{"formula": "N-doped Ir(111)/bcc Ta(110) coincidence interface", "case": "areal solute density 1/0.77 nm⁻², commensurate 6:5 surface cells, θ = 19.5°, ε(Ta) = 0.8%, -1.3%", "xc": "GGA-PBEsol", "remark": "not checked against measurements; an idealized interface, with no sites tried inside the Ta", "energy change on moving the solute from an interstitial site in bulk Ir to the most stable segregation site [eV]": -4.90}
{"formula": "interfacial C in the Ir(111)/Ti-TiN(111) coincidence interface (Ti-terminated TiN)", "case": "1.02 nm² of interface per solute atom, surface cell ratio 16:13, relative rotation 13.9°, residual TiN strain 0.8% / 0.8%", "xc": "GGA-PBEsol", "remark": "not checked against measurements; an idealized interface, with no sites tried inside the TiN", "energy change on moving the solute from an interstitial site in bulk Ir to the most stable segregation site [eV]": -2.19}
{"formula": "B solute at the Ir(111)∥BLG coincidence-lattice interface", "case": "solute density one per 0.83 nm², 13:16 coincidence cell, 13.9° rotation, graphene strained by -0.5% and -0.5%", "xc": "r2SCAN+rVV10", "remark": "not checked against measurements; an idealized interface, with no sites tried inside the graphene", "energy change on moving the solute from an interstitial site in bulk Ir to the most stable segregation site [eV]": -1.31}
{"formula": "B at the Σ7 (321)[-111] symmetric tilt grain boundary in fcc Ir", "case": "one solute atom per 0.83 nm²", "xc": "GGA-PBEsol", "remark": "the same calculation in r2SCAN missed its lab check", "energy change on moving the solute from an interstitial site in bulk Ir to the most stable segregation site [eV]": -1.86}
{"formula": "boron at the coherent Ir(111)//Ru(0001) interphase boundary", "case": "areal solute density 1/0.77 nm⁻², commensurate 1:1 surface cells, θ = 0°, ε(Ru) = 0.5%, 0.5%", "xc": "GGA-PBEsol", "remark": "not checked against measurements; an idealized interface, with no sites tried inside the Ru", "energy change on moving the solute from an interstitial site in bulk Ir to the most stable segregation site [eV]": -0.24}